First-principles data

Compound & Space group & Functional & ΔE$_{f}$ [eV/atom] & observed \\
\hline
Au$_{2}$RuS$_{8}$ & P-1, #2 & optB86b-vdW & -0.12 & - \\
BiPO4 & P31m & r²SCAN & -1.79 & BiPO4 (monoclinic, P21/c): formation enthalpy -1173 kJ/mol \\
K$_{3}$TmSb$_{2}$ & Ibam, #72 & r²SCAN & -0.82 & - \\
Fe$_{9}$(OH)$_{27}$·5H$_{2}$O & P1, #1 & r2SCAN+U+rVV10 & -1.23 & - \\
La$_{2}$Rh$_{3}$C$_{2}$ & P2/m, #10 & r²SCAN & -0.42 & - \\
RuIrSe4 & P2/m & r2SCAN+rVV10 & -0.41 & - \\
BaRh2SiS6 & P1 & r²SCAN & -1.03 & - \\
CsMgH3 & R-3m & r²SCAN & -0.34 & - \\
Hf$_{2}$SiN$_{4}$ & C2/m, #12 & r²SCAN & -1.54 & - \\
ScIn$_{5}$S$_{4}$ & P6$_{3}$/mmc, #194 & r2SCAN+rVV10 & -0.79 & - \\
SrBiCdFeO$_{6}$ & P2$_{1}$, #4 & r2SCAN+U & -1.74 & - \\
LaSc$_{2}$NbS$_{6}$ & P-1, #2 & r2SCAN+rVV10 & -2.04 & - \\